DFT results

amorphous indium gallium oxide (In:Ga = 1:2) with self-trapped holes forming a peroxide defect of charge +2, in a few-Å radius around a VBM O site, initial first shell: 3 In at 2.02, 2.08, 2.12 Å, ε$_{F}$ at the CBM, w.r.t. the pristine host film
functional: DD-PBE0
remark: a learned potential made the glass; not checked against measurements, and a related check on crystals missed; one site in one model
formation energy at charge +2: 4.74 eV